Nb2CoNi2Si4 (P3m1) by hybrid DFT (HSE06) → calculated bandgap 0.00 eV
dolomite CaMgC2O6, under uniaxial strain of +1.6% in the [11-20] direction by TASK → calculated bandgap 6.74 eV
FePd6Co (P4/mmm) by PBEsol+DMFT → calculated bandgap 0.00 eV
Cu4Ag2Al9 (C2/m), uniaxial strain ∥ [010]: +1.5%, transverse dimensions constant by N12 → calculated bandgap 0.00 eV